the gas-phase ligand exchange Rh(CH2CHCH2)(CO)2 + Si2H6 → RhH(CO)2 + CH2CHCH2SiH2SiH3 was studied in PBE0-D3(BJ)//ωB97X-D3(BJ) (remark: not checked against measurements), where its ΔrH(298 K) equals 115.3 kJ/mol.
Within rev-vdW-DF2//PBE0-D3(BJ), the gas-phase reaction CH2CHCHCCCH2 → CH2CCHCCCH2 + H (remark: not checked against measurements) is found to have a ΔrH(298 K) of 379.7 kJ/mol.
the gas-phase ligand exchange PtF6 + BH3 → PtHF5 + BH2F was studied in PBE0-D3(BJ)//ωB97X-D3(BJ) (remark: not checked against measurements; a species has a lower, rearranged form; strong spin-orbit coupling is left out), where its ΔrH(298 K) equals -248.2 kJ/mol.
the gas-phase reaction Mo(iPrCp)2H2 + NH3 → Mo(iPrCp)H2(NH2) + iPrCpH was studied in ωB97M(2)//PBE0-D3(BJ) (remark: not checked against measurements), where its ΔH_rxn at 298 K equals 247.4 kJ/mol.
Within ωB97M(2)//PBE0-D3(BJ), the gas-phase reaction Ir(acac)(cod) → Ir(CH3)(cod) + CH3C(O)CHCO (acac: acetylacetonate, cod: 1,5-cyclooctadiene) (remark: not checked against measurements) is found to have a ΔrH(298 K) of 325.3 kJ/mol.
the gas-phase reaction Al(C2H5)Cl2 → AlHCl2 + C2H4 was studied in rev-vdW-DF2//PBE0-D3(BJ) (remark: the same calculation in ωB97M-V missed its lab check), where its ΔrH(298 K) equals 122.2 kJ/mol.
the gas-phase protolysis Pt(MeCp)(CH3)3 + HCl → Pt(CH3)3Cl + MeCpH (MeCpH: 1-methylcyclopentadiene) was studied in PW6B95-D3(BJ)//ωB97X-D3(BJ) (remark: the same calculation in ωB97M-V missed its lab check on transition metals' reaction enthalpies), where its ΔrH(298 K) equals 46.3 kJ/mol.
Within CCSD(T)//ωB97X-D3(BJ), the gas-phase reaction H2O + cyclo[NHSiH2NHSiH2] → NH2SiH2NHSiH2OH (second reactant: a molecular model of a silazane ring of two Si; surface modeled: silicon nitride) (remark: not checked against measurements; a structure keeps a stray imaginary mode) is found to have a ΔrH(298 K) of -133.7 kJ/mol.
Within r2SCAN-D4//PBE0-D3(BJ), the gas-phase reaction cyclo[C(CH2CH3)CH2CH2CHCHCH] → cyclo[C(CH2)CH2CH2CHCHCH] + CH3 is found to have a ΔrH(298 K) of 242.9 kJ/mol.
the gas-phase reaction Si(CH3)3(N(CH3)2) + Si(O)(OSiH3)3 → Si(CH3)3(N(CH2)(CH3)) + Si(OH)(OSiH3)3 (second reactant: a molecular model of a non-bridging oxygen, which is an Si-O radical; surface modeled: silica) was studied in PW6B95-D3(BJ)//ωB97X-D3(BJ) (remark: not checked against measurements), where its ΔrH(298 K) equals -128.7 kJ/mol.
the insertion reaction Al(CH3)3 + SiCl2 → Al(SiCl2CH3)(CH3)2 in the gas phase was studied in CCSD(T)//ωB97X-D3(BJ), where its ΔrH(298 K) equals -154.6 kJ/mol.
Within r2SCAN-D4//PBE0-D3(BJ), the gas-phase reaction AsH2(tBu) + NH3 → AsH(tBu)(NH2) + H2 (remark: not checked against measurements) is found to have a ΔH_rxn at 298 K of 36.6 kJ/mol.
Within PBE0-D3(BJ)//ωB97X-D3(BJ), gas-phase ligand exchange between SiH(CH3)3 and Zn(C2H5)2 to form SiH(CH2CH3)(CH3)2 and Zn(C2H5)(CH3) (remark: not checked against measurements) is found to have a ΔrH(298 K) of -8.9 kJ/mol.
the gas-phase reaction CH3C(O)CHCO → CH3C(CH)O + CO was studied in PBE0-D3(BJ) (remark: not checked against measurements; a ground state's spin is unsure), where its ΔrH(298 K) equals 341.2 kJ/mol and its entropy change on reaction at a temperature of 298 K and a pressure of 1 bar equals 163 J/(mol K).
Within ωB97M-V//ωB97X-D3(BJ), the gas-phase ligand exchange Si(CH3)4 + SiH2Cl2 → SiCl(CH3)3 + SiH2ClCH3 (remark: not checked against measurements) is found to have a ΔrH(298 K) of -26.9 kJ/mol, a molar Gibbs energy change on reaction at 100 °C and a pressure of 1 bar of -33.7 kJ/mol, a molar Gibbs energy change on reaction at 200 °C and a pressure of 1 bar of -35.5 kJ/mol, a molar Gibbs energy change on reaction at 300 °C and a pressure of 1 bar of -37.3 kJ/mol and a molar Gibbs energy change on reaction at 400 °C and a pressure of 1 bar of -39.1 kJ/mol.
Within PW6B95-D3(BJ)//ωB97X-D3(BJ), the gas-phase protolysis MoF6 + CH3OH → Mo(CH3O)F5 + HF (remark: the same calculation in ωB97M-V missed its lab check on transition metals' reaction enthalpies) is found to have a ΔrH(298 K) of -37.9 kJ/mol.
the gas-phase reaction CH3CH2OH + cyclo[CH2SiH2CH2SiH2] → CH3CH2OSiH2CH2SiH2CH3 (second reactant: a molecular model of a carbosilane ring of two Si; surface modeled: a low-k organosilicate) was studied in PBE0-D3(BJ)//ωB97X-D3(BJ) (remark: not checked against measurements), where its ΔrH(298 K) equals -172.8 kJ/mol.
Within r2SCAN-D4//PBE0-D3(BJ), the gas-phase reaction HfCp(NMe2)3 + H2O → Hf(NMe2)3(OH) + CpH (remark: not checked against measurements) is found to have a ΔH_rxn at 298 K of 11.9 kJ/mol.
Within PW6B95-D3(BJ)//ωB97X-D3(BJ), gas-phase ligand exchange between SiF4 and AlH(CH3)2 to form SiHF3 and Al(CH3)2F (remark: not checked against measurements) is found to have a ΔrH(298 K) of -54.2 kJ/mol.
the gas-phase reaction Ni(EtCp)2 → Ni(EtCp)(CH3) + cyclo[C(CH2)CHCHCHCH] was studied in PBE0-D3(BJ) (remark: not checked against measurements), where its ΔrH(298 K) equals 259.9 kJ/mol and its entropy change on reaction at a temperature of 298 K and a pressure of 1 bar equals 200 J/(mol K).
the gas-phase reaction WF5 → WF4 + F was studied in PBE0-D3(BJ), where its ΔrH(298 K) equals 453.0 kJ/mol and its entropy change on reaction at a temperature of 298 K and a pressure of 1 bar equals 116 J/(mol K).
Within ωB97M(2)//PBE0-D3(BJ), the gas-phase reaction HfH4 + NH3 → HfH3(NH2) + H2 (remark: not checked against measurements) is found to have a ΔH_rxn at 298 K of -138.4 kJ/mol.
Within CCSD(T)//PBE0-D3(BJ), the gas-phase reaction CH3CHCHC(CH3)O → CH3CHCHCO + CH3 is found to have a ΔrH(298 K) of 358.4 kJ/mol.
Within PW6B95-D3(BJ)//ωB97X-D3(BJ), the gas-phase abstraction Pt(MeCp)(CH3)3 + OH → Pt(MeCp)(CH2)(CH3)2 + H2O (remark: the same calculation in ωB97M-V missed its lab check on transition metals' reaction enthalpies) is found to have a ΔrH(298 K) of -73.1 kJ/mol.